With RPBE on r²SCAN geometries, we obtain for the recoil ejection of F from the surface of Si(100)-(2×1), with one OH and one H on each dimer, and every OH on the same side of the row, then modified (OH replaced by F: 0.8 per nm²) (kick along the outward normal to the F atom, which has 1 F-Si bond to the surface and lies 0.59 Å below the highest atom, 1.18 nm² cell at 0 K) (remark: the same calculation in r2SCAN missed its lab check on differences between elements' cohesive energies) a neutral F removal energy at frozen geometry of 5.62 eV.